According to HSE06, BeZn2Te3 (beryllium zinc telluride) in P3m1 (at 2 GPa) has a computed bandgap energy of 2.68 eV.
According to rSCAN, intermetallic VPt in Pm-3m (on the lattice of VRu) has a computed bandgap energy of 0.00 eV.
According to HSE06, AlB2N3 in Cm (at 5 GPa) has a computed bandgap energy of 3.97 eV.
At the HISS level, Au2Hg2Sc2TeS5 in P1 shows a computed bandgap energy of 2.66 eV.